When the reaction GeH3* + H* → GeH2* + H2(g) (elimination from an adsorbed fragment; the group's H leaves with the other site's H, and its Ge atom bonds to that site) at two neighbouring rebonded atoms at a step's foot (Si-GeH3 and Si-H) on otherwise H-terminated Si(001)-(2×1) with rebonded SB steps (4.73 nm² supercell) is calculated with transition-state theory on HSE06-D3(BJ)//r2SCAN+rVV10 (remark: not checked against measurements), the log10[k(400 °C)/s⁻¹] is -7.2, the log10[k(600 °C)/s⁻¹] is -2.6, the log10[k(800 °C)/s⁻¹] is 0.3 and the log10[k(1000 °C)/s⁻¹] is 2.4. When the reaction O-Sn(NMe2)3* + H2O → O-Sn(NMe2)2(OH)* + HNMe2 (co-reactant's ligand exchange; following O-H* + Sn(NMe2)4 → O-Sn(NMe2)3* + HNMe2; the grafted Sn is bonded to one O of the surface) on α-cristobalite SiO$_{2}$(101) with 4.9 single Si-OH groups per nm² (1.63 nm² supercell) is calculated with transition-state theory on r2SCAN+rVV10 (remark: this method missed its lab check on barriers; a barrierless path may exist; a lower path may exist; the products lie above the transition state), the log10 of the surface reaction rate constant in s⁻¹, starting from the adsorbed state, at 100 °C is 10.5, the log10 of the surface reaction rate constant in s⁻¹, starting from the adsorbed state, at 200 °C is 10.7, the log10 of the surface reaction rate constant in s⁻¹, starting from the adsorbed state, at 300 °C is 10.9 and the log10 of the surface reaction rate constant in s⁻¹, starting from the adsorbed state, at 400 °C is 11.0. We ran transition-state theory on r2SCAN+rVV10 on the reaction SiH3* + H* → SiH2* + H2(g) (elimination from an adsorbed fragment; the group's H leaves with the other site's H) at the two atoms of one dimer (Ge-SiH3 and Ge-H) on H-terminated Si(001)-(2×1) except at the reaction site (2.36 nm² supercell) (remark: not checked against measurements; a spin crossing wasn't calculated) and found that its log10[k(400 °C)/s⁻¹] is -3.4, its log10[k(600 °C)/s⁻¹] is 0.7, its log10[k(800 °C)/s⁻¹] is 3.3 and its log10[k(1000 °C)/s⁻¹] is 5.1.